rev-vdW-DF2//r2SCAN+rVV10 gives the reaction O-[C3H9Si]* + HfCl4 → O-HfCl3* + [C3H9Si]Cl at a full inhibitor layer of (dimethylamino)trimethylsilane (bound by SiMe3(NMe2) + H* → SiC3H9* + C2H7N; 3.4 per nm²), less one molecule per cell, on Si(100)-(2×1), with one OH and one H on each dimer, and every OH on the same side of the row (1.18 nm² cell) (remark: not checked against measurements) an E_TS − E(separated reactants) of 1.17 eV, a reaction barrier from the adsorbed state of 1.98 eV, a ΔE, separated reactants → adsorbed products of -0.80 eV and an overall reaction energy, separated reactants to separated products of -0.55 eV.

transition-state theory on rev-vdW-DF2//r2SCAN+rVV10 predicts that the reaction [C4H10O3Si]H* + RuO4 → [C4H10O3Si]ORuO2(OH)* at a full inhibitor layer of butyltrihydroxysilane (bound by Si(nBu)(OH)3 → SiC4H11O3* + ½ H2; 5.1 per nm²) on clean (0001) facet of Ru (1.57 nm² cell, gas at 10 Pa) (remark: not checked against measurements; the adsorbed precursor is ionized, so this holds only at about one per cell; with estimated vibrations) has a log10(r_net / s⁻¹) per site at 150 °C, competing reactions neglected of -8.3, a log10(r_net / s⁻¹) per site at 250 °C, competing reactions neglected of -6.8 and a log10(r_net / s⁻¹) per site at 350 °C, competing reactions neglected of -5.8.

transition-state theory on r2SCAN+rVV10 gives tris(dimethylamino)silane adsorbed on a full inhibitor layer of butanethiol (bound by BuSH → C4H9S* + ½ H2; 6.1 per nm²), less one molecule per cell, on bare Cu(111) (1.48 nm² cell, gas at 10 Pa) (remark: not checked against measurements; with estimated vibrations) a log10 θ_mol,eq (fractional, non-reactive) at 250 °C of -10.3.

ωB97M-V//r2SCAN+rVV10 predicts that the reaction [C5HF6O2]* + HfCl4 → Cl* + [C5HF6O2]HfCl3* at a full inhibitor layer of hexafluoroacetylacetone (enol) (bound by Hhfac + OH* → C5HO2F6* + H2O; 2.5 per nm²) on a-HfO2 (6.7 OH/nm²) (1.19 nm² cell) (remark: not checked against measurements; in the adsorbed product the ligand only bridges to the surface; one patch of a glass that a learned potential made) has a ΔE, separated reactants → adsorbed products of -1.19 eV.

transition-state theory on r2SCAN+rVV10 predicts that the reaction SiMe2(nOct)(NMe2) → C12H28NSi* + H* (by C-H scission, with the H going to the surface's N; SiMe2(nOct)(NMe2) = (dimethylamino)dimethyl(octyl)silane) on bare (100) face of TiN (1.78 nm² cell, gas at 10 Pa) (remark: this method missed its lab check on sticking probabilities; crowded by its periodic images; the product can fall back, so it assumes a further step that takes 1 s; with estimated vibrations) has a log10(r_net / s⁻¹) per site at 150 °C, competing reactions neglected of -10.6, a log10(r_net / s⁻¹) per site at 250 °C, competing reactions neglected of -8.5, a log10(r_net / s⁻¹) per site at 350 °C, competing reactions neglected of -9.4 and a log10(r_net / s⁻¹) per site at 450 °C, competing reactions neglected of -10.3.

transition-state theory on optB88-vdW//r2SCAN+rVV10 gives MoO2Cl2 adsorbed on a full inhibitor layer of aniline (bound by aniline → C6H6N* + H*; 3.6 per nm²), less one molecule per cell, on pristine Si–Co–Si trilayer-terminated CoSi2(111) (1.10 nm² cell) (remark: not checked against measurements; with estimated vibrations) an Arrhenius E_des for intact molecular desorption at 400 °C of 2.37 eV, a log10 of the rate constant for non-dissociative desorption in s⁻¹ at 250 °C of -3.6, a log10 of the rate constant for non-dissociative desorption in s⁻¹ at 400 °C of 1.5 and a log10 of the rate constant for non-dissociative desorption in s⁻¹ at 550 °C of 4.7.

transition-state theory on r2SCAN+rVV10 predicts that MoCl5 adsorbed on a full inhibitor layer of butanethiol (bound by BuSH → C4H9S* + ½ H2; 6.5 per nm²) on bare (110) face of NiAl (0.92 nm² cell) (remark: not checked against measurements; the adsorbed precursor is ionized, so this holds only at about one per cell; with estimated vibrations) has an Arrhenius E_des for intact molecular desorption at 400 °C of 1.12 eV, a log10 of the prefactor of molecular desorption in s⁻¹ at 400 °C of 16.8, a log10 of the rate constant for non-dissociative desorption in s⁻¹ at 250 °C of 6.0, a log10 of the rate constant for non-dissociative desorption in s⁻¹ at 400 °C of 8.5 and a log10 of the rate constant for non-dissociative desorption in s⁻¹ at 550 °C of 10.0.

r2SCAN+rVV10 gives the reaction Ru(dmpd)* + H2 → RuH(dmpd)* + H* (with that H on an atom that held the fragment) on amorphous MoO3 with 4.1 OH per nm² (a model of molybdenum's native oxide), carrying the product of O-H* + Ru(dmpd)2 → O-Ru(dmpd)* + Hdmpd (1.46 nm² cell) (remark: not checked against measurements; one patch of a glass that a learned potential made; the precursor's own reaction is doubtful) a ΔE, separated reactants → adsorbed products of -0.53 eV.

r2SCAN+rVV10 predicts that the reaction C4H11OSi* → CH3* + C3H8OSi* at a full inhibitor layer of methoxytrimethylsilane (bound by SiMe3(OMe) → SiC4H11O* + ½ H2; 2.6 per nm²) on clean (110) facet of Mo (1.54 nm² cell) (remark: this method missed its lab check on layers' densities and losses; other bonds change too; the products may lie far above their lowest places) has a reaction energy before product desorption of 0.06 eV.

transition-state theory on r2SCAN+rVV10 gives dimethylbis(methylcyclopentadienyl)hafnium adsorbed on a full inhibitor layer of aniline (bound by aniline → C6H6N* + ½ H2; 2.7 per nm²) on clean (110) facet of W (1.48 nm² cell, gas at 10 Pa) (remark: not checked against measurements; with estimated vibrations) a log10 θ_mol,eq (fractional, non-reactive) at 250 °C of -6.9.

ωB97M-V//r2SCAN+rVV10 predicts that the reaction O-[C3H9Si]* + Hf(NMe2)4 → O-Hf(NMe2)3* + [C3H9Si]NMe2 (Hf(NMe2)4 = tetrakis(dimethylamido)hafnium) at a full inhibitor layer of (dimethylamino)trimethylsilane (bound by SiMe3(NMe2) + H* → SiC3H9* + C2H7N; 2.5 per nm²) on a-Si2N2O surface with 1.7 NH2 nm⁻², 3.4 OH nm⁻² and 3.4 NH nm⁻² (1.18 nm² cell) (remark: not checked against measurements; an unconfirmed saddle; its edge-sharing tetrahedra may be unusually reactive; one patch of a glass that a learned potential made; the slab has a lower form) has an E_TS − E(separated reactants) of 1.68 eV and a reaction barrier from the adsorbed state of 2.53 eV.

rev-vdW-DF2//r2SCAN+rVV10 predicts that H2 adsorbed on β-Si3N4(0001) with 6.0 OH and 6.0 NH per nm², carrying the product of O-H* + RuCp2 → O-Ru(C5H5)* + CpH (1.50 nm² cell) (remark: not checked against measurements; the slab has a lower form) has a molecular adsorption energy (negative if bound) of -0.50 eV.

transition-state theory on r2SCAN+rVV10 predicts that the reaction Ge-H* + PH2(tBu) → Ge-tBu* + PH3 (PH2(tBu) = (tert-butyl)phosphine) on H-capped germanium (100)-(2×1) surface, one H on each atom of the dimers (1.28 nm² cell, gas at 10 Pa) (remark: this method missed its lab check on sticking probabilities; from a constrained structure, not a true saddle; with estimated vibrations) has a log10 of the first-order pre-exponential factor for reaction of the adsorbed species in s⁻¹ at 250 °C of 11.9 and a log10(k/s⁻¹) from the adsorbed state at 250 °C of -7.4.

optB88-vdW//r2SCAN+rVV10 gives the reaction Zr(NMe2)4 → Zr(NMe2)3* + NMe2* (Zr(NMe2)4 = tetrakis(dimethylamido)zirconium) at a full inhibitor layer of butanethiol (bound by BuSH + OH* → C4H9S* + H2O; 3.0 per nm²), less one molecule per cell, on hydroxylated m-ZrO2(-111) slab carrying 4.5 bridging OH per nm² (1.33 nm² cell) (remark: not checked against measurements; in the adsorbed product the ligand only bridges to the surface) a ΔE, separated reactants → adsorbed products of -1.98 eV.

optB88-vdW//r2SCAN+rVV10 gives the reaction O-H* + Ir(MeCp)(chd) → O-Ir(MeCp)(chd·H)* (Ir(MeCp)(chd) = (1,3-cyclohexadiene)(methylcyclopentadienyl)iridium) on a-SiO2 (4.1 OH/nm²) (1.45 nm² cell) (remark: not checked against measurements; one patch of a glass that a learned potential made; the slab has a lower form) a ΔE, separated reactants → adsorbed products of -1.32 eV.

rev-vdW-DF2//r2SCAN+rVV10 gives the reaction Ru(EtCp)2 → Ru(EtCp)* + EtCp* (Ru(EtCp)2 = bis(ethylcyclopentadienyl)ruthenium) at a full inhibitor layer of aniline (bound by aniline → aniline*; 1.3 per nm²) on clean (111) facet of Ir (1.59 nm² cell) (remark: not checked against measurements; from a constrained structure, not a true saddle; the top may be a constrained point on the way into the layer) an E_TS − E(separated reactants) of -0.29 eV and a change in transition-state energy due to the inhibitor (inhibited − uninhibited, most favorable site on each) of 1.63 eV.